Compound  Space group  Method  Magnetic moment [μ_B/atom]
PbAl3CdAs5  R3m  r²SCAN  0.00
KIn3Ta3WO12  R-3m  r²SCAN  0.00
Cd10LaCa11As9Se9  Cm  r²SCAN+rVV10  0.00
Sn2BiLa12KO24  R3  r²SCAN  0.00